DFT results

The model's only Ge atom bonded to three Ge and two O in the Ge in a stack of Al2O3 on Ge(001) was studied in PBEsol on HSE06 geometries (remark: atoms' shifts narrowly missed their lab check; one small model of the interface), where its initial-state Ge 2p binding-energy shift (relative to the mean line inside the Ge) equals 0.09 eV.
Within PBEsol on HSE06 geometries, the model's only Ge atom bonded to three O and one H in the amorphous GeO2 in a stack of GeO2/Ge(110) stack (remark: atoms' shifts narrowly missed their lab check; one small model of the interface; includes this model's interface dipole) is found to have an initial-state Ge 2p binding-energy shift (relative to the mean line inside the Ge) of -0.25 eV.